Task: estimate the DFT (r2SCAN) result for NiFe2AsTe2 [No. 194] (remark: the magnetic order is undecided).
Answer: maximum local moment m_max 2.84 Bohr magnetons, volume magnetization μ0M 0.07 T, absolute DOS spin polarization at EF 7 % and energy of the lowest non-ferromagnetic order relative to the ferromagnetic state -25 meV per magnetic atom

Q: What does DFT (r2SCAN) give for La17ScRuZn17Si18 [No. 8] (remark: the magnetic order is undecided)?
A: The maximum local moment m_max is 0.07 Bohr magnetons, the volume magnetization μ0M is 0.02 T and the absolute DOS spin polarization at EF is 2 %.